Simulation summary

FeGe2 (I4/mcm), substitutional arsenic impurity at the germanium site, substituted fraction x = 1/16 / hybrid DFT (HSE06) (remark: doubtful: it includes the strain energy of another functional's geometry) / substitution energy E_sub -0.1 eV
Bi2SbSe3 (P-3m1), substitutional tin impurity at the bismuth site (site 2 of 2), substituted fraction x = 1/12 / DFT (LDA) (remark: doubtful: it includes the strain energy of another functional's geometry) / substitution energy E_sub -0.1 eV
MgAg2GeS4 (Pmn2_1), substitutional silicon impurity at the germanium site, substituted fraction x = 1/4 / PET-OMat-S (machine-learned potential) / substitution energy E_sub -0.9 eV
BaSrPtZn (R3m), substitutional magnesium impurity at the strontium site, substituted fraction x = 1/7 / hybrid DFT (HSE06) / substitution energy E_sub 0.7 eV
Ba2Au2SnAs (P-6m2), substitutional germanium impurity at the arsenic site, substituted fraction x = 1/4 / DFT (r2SCAN) / substitution energy E_sub 1.1 eV
Bi3Sb3Se2Te7 (Cm), substitutional arsenic impurity at the selenium site (next to 1 Bi and 2 Sb), substituted fraction x = 1/6 / DFT (LDA) (remark: doubtful: it includes the strain energy of another functional's geometry) / substitution energy E_sub 0.8 eV
La5Sn3O (P63/mcm), C substituting for O, 1 in 4 / TM (remark: doubtful: it includes the strain energy of another functional's geometry) / substitution energy E_sub 5.6 eV
La2Au4ZnGa3 (P-4m2), substitutional indium impurity at the gallium site (5-fold site), substituted fraction x = 1/12 / hybrid DFT (HSE06) / substitution energy E_sub 0.3 eV
famatinite-type Cu3AsSe4, substitutional tungsten impurity at the copper site (site 2 of 2), substituted fraction x = 1/12 / AM05 (remark: doubtful: it includes the strain energy of another functional's geometry) / substitution energy E_sub 1.3 eV
La2AgSi3 (Fmmm), Ba substituting for La (next to 4 Ag and 8 Si), 1 in 8 / PET-OMat-S (machine-learned potential) / substitution energy E_sub 1.1 eV
NbMoCoAl9 (P312), substitutional silver impurity at the aluminum site (site 3 of 4), substituted fraction x = 1/27 / DFT (LDA) (remark: doubtful: it includes the strain energy of another functional's geometry) / substitution energy E_sub 1.0 eV
ZnS (Cm), substitutional cobalt impurity at the zinc site (site 2 of 5), substituted fraction x = 1/15 / DFT-PBEsol / substitution energy E_sub 1.7 eV
CaMgSb (I4/mmm), substitutional hafnium impurity at the calcium site, substituted fraction x = 1/18 / r2SCAN+SOC (remark: doubtful: it includes the strain energy of another functional's geometry) / substitution energy E_sub 2.1 eV
ordered SrAg2Sn0.5Ge1.5 (C222), substitutional palladium impurity at the silver site (site 1 of 3), substituted fraction x = 1/12 / hybrid DFT (HSE06) / substitution energy E_sub -1.1 eV
Sn2BiTaO6 (R3), Sb substituting for Sn (site 2 of 2), 1 in 8 / rMS-RPBEl (remark: doubtful: it includes the strain energy of another functional's geometry) / substitution energy E_sub 2.0 eV
RuIr3 (P6_3/mmc), substitutional chromium impurity at the ruthenium site, substituted fraction x = 1/6 / SevenNet-l3i5 (machine-learned potential) / substitution energy E_sub -0.8 eV
AsNbO4 (P-1), substitutional silicon impurity at the arsenic site, substituted fraction x = 1/6 / r2SCAN+rVV10 / substitution energy E_sub -1.6 eV
KAuC2 (P4/mmm), substitutional cadmium impurity at the gold site, substituted fraction x = 1/8 / DFT-PBEsol (remark: doubtful) / substitution energy E_sub 1.3 eV
TiCu7Al5 (C2), substitutional silicon impurity at the aluminum site (next to 6 Cu), substituted fraction x = 1/10 / DFT-PBEsol / substitution energy E_sub 0.0 eV
rock salt CdO, substitutional bromine impurity at the oxygen site, substituted fraction x = 1/16 / PBEsol+D3(BJ) (remark: doubtful: it includes the strain energy of another functional's geometry) / substitution energy E_sub 2.5 eV
RbTlBr3 (R-3), Hg substituting for Tl (site 1 of 2), 1 in 6 / DFT (LDA) (remark: doubtful: it includes the strain energy of another functional's geometry) / substitution energy E_sub 0.3 eV
ScTlGeBr6 (P312), Pb substituting for Tl, 1 in 6 / PET-OMat-S+D3(BJ) (machine-learned potential) / substitution energy E_sub 0.5 eV
Sb2Se2Te (R3m), substitutional nickel impurity at the antimony site (next to 3 Se and 3 Te), substituted fraction x = 1/14 / r2SCAN+rVV10 / substitution energy E_sub 0.6 eV
TiOBr (Pmmn), Se substituting for Br, 1 in 8 / HSE06+D3(BJ) (remark: doubtful: the cells may differ in a second way, such as a distortion that only some of them made, so their differences needn't come from the stated change) / substitution energy E_sub 0.5 eV
Ir2Si (Pnma), substitutional lithium impurity at the silicon site, substituted fraction x = 1/8 / DFT-PBEsol / substitution energy E_sub 1.4 eV
Cd3SnSe4 (I-42m), substitutional gallium impurity at the tin site, substituted fraction x = 1/4 / hybrid DFT (HSE06) (remark: doubtful: it includes the strain energy of another functional's geometry) / substitution energy E_sub -0.2 eV
CdZn5Se6 (C222), Fe substituting for Zn (site 1 of 3), 1 in 10 / DFT (r2SCAN) / substitution energy E_sub 1.2 eV
HfNi2Si2 (I4/mmm), substitutional ruthenium impurity at the hafnium site, substituted fraction x = 1/5 / hybrid DFT (HSE06) / substitution energy E_sub 3.0 eV
TaPtSSe3 (P3m1), Sb substituting for Se (site 3 of 3), 1 in 12 / rev-vdW-DF2 (remark: doubtful: it includes the strain energy of another functional's geometry) / substitution energy E_sub 0.7 eV
Ca4BiTe2Br (I4/mmm), P substituting for Bi, 1 in 5 / DFT (r2SCAN) / substitution energy E_sub -0.9 eV
Sr2CaAl9 (R-3m), Ba substituting for Sr, 1 in 8 / hybrid DFT (HSE06) / substitution energy E_sub 0.2 eV
ordered Hg0.4Zn0.6Se (Cm), substitutional iron impurity at the zinc site (site 1 of 3), substituted fraction x = 1/9 / DFT (LDA) (remark: doubtful: it includes the strain energy of another functional's geometry) / substitution energy E_sub 1.7 eV